[r2SCAN] monoclinic Ba₃TlN (C2/m): calculated band gap E_g = 0.00 eV
[r2SCAN0] rhombohedral tristrontium aluminate (R32): calculated band gap E_g = 6.51 eV [measured: Sr3Al2O6 (Pa-3): band gap 6.3 eV]
[r2SCAN+rVV10] cubic sodium thioarsenite (P2₁3): calculated band gap E_g = 2.85 eV
[r2SCAN+rVV10] gamma′-Ni3Al (Pm-3m): calculated band gap E_g = 0.00 eV [measured: band gap 0 eV (Cu3Au type, a metal, no gap)]